Calculated properties

1. SnPb₂SSe₂ in P3̄m1, #164: DFT (PBEsol) E_form -0.5 eV atom⁻¹
2. ZnHfN2 in I-42d: DFT-LDA (remark: doubtful: it includes the strain energy of another functional's geometry) E_form -1.2 eV atom⁻¹
3. ordered Sc₀.₆In₀.₂Ga₀.₂N in R3m, #160: r2SCAN meta-GGA E_form -1.3 eV atom⁻¹
4. Sc₄SnC₂Sb in P6̄m2, #187: DFT (PBEsol) E_form -0.8 eV atom⁻¹
5. ZrAu in P4/nmm: MACE-MPA-0 (machine-learned potential) E_form -0.5 eV atom⁻¹
6. HfZn₃ in Pm3̄m, #221: r2SCAN+SOC E_form -0.2 eV atom⁻¹
7. ZrNb₂N in P4/nmm, #129: DFT-LDA (remark: doubtful: it includes the strain energy of another functional's geometry) E_form -1.0 eV atom⁻¹
8. Hf₂AlN in Immm, #71: DFT-LDA E_form -1.0 eV atom⁻¹
9. ordered Rb₁.₅K₀.₅S in P4̄m2, #115: r2SCAN meta-GGA E_form -1.2 eV atom⁻¹
10. Al8N5P3 in P3m1: DFT (PBEsol) E_form -0.8 eV atom⁻¹
11. MoCu₃ in Fm3̄m, #225: r2SCAN meta-GGA E_form 0.4 eV atom⁻¹
12. TiIrPtCo in Pmmm, #47: LAK (remark: doubtful: it includes the strain energy of another functional's geometry) E_form -0.6 eV atom⁻¹
13. ordered Sr₀.₅Ca₀.₅Ir₂Ge₂ in Cmmm, #65: MS-PBEl E_form -0.6 eV atom⁻¹
14. Cr₂InB₂ in Cmmm, #65: r2SCAN+rVV10 (remark: doubtful: it includes the strain energy of another functional's geometry) E_form -0.1 eV atom⁻¹
15. Sc₆Co₂NiPt₃ in I4mm, #107: PET-OMat-S (machine-learned potential) E_form -0.8 eV atom⁻¹
16. Re₃Ga in Fm3̄m, #225: DFT-LDA E_form 0.2 eV atom⁻¹
17. Lu2MnCo2 in Immm: MACE-MPA-0 (machine-learned potential) E_form -0.3 eV atom⁻¹
18. Zn2SnGePAs3 in P1: MS1 (remark: doubtful: the cell isn't fully relaxed) E_form -0.2 eV atom⁻¹
19. AgGa₂Ge in P4/mmm, #123: PBEsol+D3(BJ) E_form 0.1 eV atom⁻¹
20. ordered Cd₀.₂Zn₀.₈Se₀.₆Te₀.₄ in R3m, #160: DFT-LDA (remark: doubtful: it includes the strain energy of another functional's geometry) E_form -0.5 eV atom⁻¹
21. Ta₂Nb₂CN in P3m1, #156: r2SCAN+SOC E_form -0.8 eV atom⁻¹
22. BaPAs in P2₁/m, #11: r2SCAN meta-GGA E_form -0.9 eV atom⁻¹
23. Zn₃RhGa₂ in Immm, #71: r2SCAN+rVV10 E_form -0.2 eV atom⁻¹
24. VMo in Imma: DFT (PBEsol) E_form -0.1 eV atom⁻¹
25. ZnBeSe₂ in I4̄2d, #122: PET-MAD-S 1.6+D3(BJ) (machine-learned potential) E_form -0.9 eV atom⁻¹
26. ordered AlP₀.₆As₀.₄ in Imm2, #44: HSE06 hybrid DFT E_form -0.7 eV atom⁻¹
27. Mg₂CdTe₂Se in Cmc2₁, #36: r2SCAN meta-GGA E_form -1.0 eV atom⁻¹
28. Ga₆BAs₇ in R3m, #160: HSE06 hybrid DFT E_form -0.3 eV atom⁻¹
29. KNa2Au3SbAs in R3m: SOGGA E_form -0.3 eV atom⁻¹
30. VMoN in Imma, #74: GAM E_form -0.1 eV atom⁻¹
31. ordered PbS₀.₂Se₀.₄Te₀.₄ in R3m, #160: DFT (PBEsol) E_form -0.5 eV atom⁻¹
32. ordered Ta₀.₅Nb₀.₅ in Fd3̄m, #227: PET-OMat-S (machine-learned potential) E_form 0.0 eV atom⁻¹